Computed values

| crystal | space group | system | theory | density of states within about 0.4 eV of the Fermi level [states/eV per atom] |
|---|---|---|---|---|
| MgLa2Cu3Zn4 | P-4m2 | - | r2SCAN+SOC | 0.687 |
| Ca2Rh4Sn3Sb | P-4m2 | neutral Rh vacancy (site 3 of 3), 30-atom cell | PBEsol | 0.509 |